Calculations on Ba2Ge3Zn (P6/mmm) with r²SCAN yield a calculated density of 5.63 g/cm³ and a DOS(EF) of 0.36 per eV per atom.